Formula & Method & Interfacial energy γ [J m-2] \\
\hline
CdTe(110) with a W overlayer & r²SCAN & 2.09 \\
Ti3Ga on Si(001) & r²SCAN & 0.14 \\